Calculated properties

Task: estimate the r2SCAN+rVV10 result for a neutral Y vacancy in fergusonite YNbO4 (24-atom cell, from the pure elements).
Answer: E_form 16.05 eV

Q: What does PW91 give for neutral antisite Cu on the In sublattice in In2Cu (Fm-3m) (24-atom cell, Cu-rich) (remark: doubtful)?
A: The E_form is 0.91 eV.